Simulation summary

Formula & Symmetry & Theory & Remark & Formation energy [eV/atom] \\
\hline
orthorhombic Ni2 Si3 V3 & No. 63 & PBE & - & -0.51 \\
rhombohedral F6 Mn1 Tl3 & No. 148 & PBE+U & - & -2.34 \\
Ni2FeCo & Pmm2 & PBE & - & -0.01 \\
trigonal Al2 Co5 Cu1 & No. 156 & r2SCAN & doubtful: it includes the strain energy of another functional's geometry & -0.05 \\
Sb2SeTe2 & R3m & MACE-MPA-0+D3(BJ) (machine-learned potential) & - & -0.19 \\
orthorhombic O4 Ta1 V1 & No. 65 & PBE & - & -2.58 \\
tetragonal Ba1 O6 Ru2 Sr1 & No. 123 & LDA & doubtful: it includes the strain energy of another functional's geometry & -2.16 \\
orthorhombic Ru3 Si3 V1 Zr2 & No. 38 & revTPSS & doubtful: it includes the strain energy of another functional's geometry & -0.85 \\